First-principles data

r²SCAN+D3(BJ) predicts that SnCu3(0001) [P63/mmc] (thickness t = 4.3 Å) has a near-Fermi-level density of states (DOS, window half-width ≈ 0.2 eV) of 0.483 states/eV per atom.

PBE gives Cd5S4Se(100) [Imm2] (thickness t = 6.2 Å) (remark: doubtful: it includes the strain energy of another functional's geometry) a surface formation energy of 0.4 J m-2.

rigid-ion Morse (force field) predicts that GeSi3O8 [C2/m] has a V/N of 9 A^3/atom.

LDA predicts that TaSiAs [P4/nmm] has a near-Fermi-level density of states (DOS, window half-width ≈ 0.2 eV) of 0.247 states/eV per atom.

PBE predicts that In substituting for Sn in SnSi4C5 [R3m] (1 in 4) has a lattice parameter a of 3.182 Å, a cell parameter along the c axis of 39.64 Å, an average bond length at the dopant site (4 nearest neighbors) of 2.146 Å and a ΔV/V (per-atom volumes) of -0.192 %.

PBEsol gives In2Na(10-11) [P6/mmm] (thickness t = 13.8 Å) a calculated bandgap of 0.0 eV.

PET-MAD-S 1.6 (machine-learned potential) gives In4As2PSb [P-42m] a V/N of 29 A^3/atom.

HSE06@PBE gives the (010) surface of Ca2PbO4 [Pbam] (5.0 Å film) an electron affinity of 3.2 eV.

rSCAN predicts that BiSbSe3(010) [Cc] (thickness t = 14.9 Å) has an electron affinity of 4.2 eV.

PBEsol gives CuNiRu2(11-20) [R-3m] (thickness t = 3.9 Å) a surface formation energy of 2.8 J m-2.

PBEsol gives a (111) film of Fe (about 10 Å thick) (remark: doubtful) a workfunction of 5.3 eV.

PBE gives Si2CGe(11-20) [R3m] (thickness t = 6.9 Å) an electronic density of states at the Fermi level N(E_F) of 0.289 states/eV per atom.

PBEsol predicts that substitutional boron in a sheet of C (in-plane biaxial strain ε = +3.2%, substitution fraction 1/32) has a lattice parameter a of 2.541 Å, a thickness between the outermost atoms of 0.000 Å, an average bond length at the dopant site (3 nearest neighbors) of 1.539 Å and a per-atom area change ΔA/A_0 of 0.000 %.

r²SCAN gives InSc2YN4 [I-4m2] a calculated largest gap near E_F of 1.193 eV and a calculated ε(lowest unoccupied) − ε(highest occupied) of 1.193 eV.

PBEsol gives neutral antisite cadmium on the sulfur sublattice in ZnCdSSe [P3m1] (36-atom supercell) an average outward displacement of the defect's nearest neighbors of 0.070 Å and a maximum displacement of a host atom from its unrelaxed position of 0.509 Å.

PBE predicts that In2B [Pnnm] has a heat of formation of 0.6 eV atom⁻¹.

PBEsol+D3 gives a two-dimensional crystal of GaIn5Te3Se3 [Cm] (2L) (remark: doubtful) an electron affinity of 4.3 eV.

RPBE+D3 gives GeSe2 [P-3m1] a near-Fermi-level density of states (DOS, window half-width ≈ 0.2 eV) of 0.235 states/eV per atom and an average Fermi velocity of 3.160 10⁵ m/s.

PBE gives Ti3CN2(010) [C2/c] (thickness t = 13.5 Å) (remark: doubtful: it includes the strain energy of another functional's geometry) a surface formation energy of 3.4 J m-2.

PBEsol gives titanium replacing tantalum (site 2 of 2) in Ta2LuYO8 [P2] (1 out of 4) a net spin magnetization integrated over the cell of 0.944 μB and a largest local magnetic moment (spin contribution) of 0.109 μB.

PBE gives PtSn4 [Ccce] (remark: doubtful) a near-Fermi-level density of states (DOS, window half-width ≈ 0.2 eV) of 0.299 states/eV per atom.

PBEsol predicts that Sr2OS [R-3m] has a lattice parameter a of 3.906 Å, a cell parameter along the c axis of 19.45 Å, a mass density of 4.330 g/cc, a ⟨d_NN⟩ of 2.721 Å and a minimum interatomic distance of 2.661 Å.

PBEsol gives fluorine replacing oxygen (next to 2 Fe) in NbFeBa2O6 [P4/mmm] (dopant: F, 8.33%) (remark: not the ground state) a lattice parameter a of 4.024 Å, a cell parameter along the c axis of 8.156 Å, an average bond length at the dopant site (2 nearest neighbors) of 2.165 Å and a ΔV/V (per-atom volumes) of 1.309 %.

AM05 predicts that GaInSb2(11-20) [P3m1] (thickness t = 6.7 Å) has a VBM depth below vacuum of 4.7 eV.

PBEsol gives Ga3P2N [Cmc21] a polycrystalline shear modulus in the Voigt-Reuss-Hill approximation of 63.45 GPa, an E_VRH of 159.5 GPa, a mixing energy relative to GaN and GaP in the P63mc structure of 87.16 meV/atom, a VRH Poisson's ratio of 0.257, a theoretical Vickers hardness (H_v, empirical model) of 9.582 GPa and an aggregate compressional wave velocity V_P of 6.399 km s⁻¹.

PBE gives a neutral Ga-on-Al antisite (site 2 of 2) in InGaAl2Se6 [R3] (40-atom cell) an average outward displacement of the defect's nearest neighbors of 0.036 Å and a maximum displacement of a host atom from its unrelaxed position of 0.047 Å.

PET-OMat-S (machine-learned potential) predicts that Co2Rh2Ru(110) [I4/mmm] (thickness t = 3.7 Å) has a surface formation energy of 2.5 J m-2.

rev-vdW-DF2 gives a neutral I-on-Br antisite in NiBrI [R3m] (24-atom cell) an average outward displacement of the defect's nearest neighbors of 0.041 Å and a maximum displacement of a host atom from its unrelaxed position of 0.063 Å.

PBEsol predicts that the (100) surface of Pb3S2Se [C2/m] (12.9 Å film) has a VBM depth below vacuum of 4.5 eV.

PBEsol gives CuNiCo(100) [Imm2] (thickness t = 4.9 Å) a surface formation energy of 2.5 J m-2.

PBE gives cristobalite-type GeO2(001) [P41212] (thickness t = 7.3 Å) an electron affinity of 6.0 eV.

PBEsol predicts that rhombohedral MoB2(11-20) (thickness t = 4.5 Å) has a workfunction of 4.9 eV.